DFT results

La3B2C2As2 in C2/m
functional: MACE-MPA-0 (machine-learned potential)
formation energy: -0.53 eV/atom

La₂WO₆ in Pmn2₁, under biaxial strain of -1.5% in the (001) plane
functional: r2SCAN meta-GGA
energy relative to the unstrained cell: 4.565 meV/atom
mean in-plane stress, positive in tension: -3.234 GPa

VCoNiSi3 in R3m, +1.5% uniaxial strain along [1-100]
functional: DFT (PBEsol)
remark: doubtful: differences from other cells or methods may come from unequal k-meshes, smearings or other settings
reflectance at 589 nm: 51.82 %
refractive index at 589 nm: 4.599
extinction coefficient at 589 nm: 2.613

MgZnSnAl2 in I4mm
functional: r2SCAN+SOC
density of states within about 0.2 eV of the Fermi level: 0.325 states/eV per atom

Ga₄Al₃Sb₂As₅ in Imm2
functional: r2SCAN meta-GGA
hole mass (harmonic mean over directions): 0.170 m_e

LaTaN₂O in Fmmm, uniaxial strain ∥ [100]: +3%, transverse dimensions constant
functional: SevenNet-l3i5 (machine-learned potential)
energy relative to the unstrained cell: 12.53 meV/atom
uniaxial stress, positive in tension: 9.772 GPa

MgLa₂Cu₃Al₄ in P4̄m2, under biaxial strain of -2.4% in the (100) plane
functional: r2SCAN meta-GGA
volume: 19.3 Å³/atom

ordered MgSi₀.₅Ge₀.₅PAs in P1, P1 site ordering, fraction of unlike pairs = 50%
functional: HSE06 hybrid DFT
volume: 22.6 Å³/atom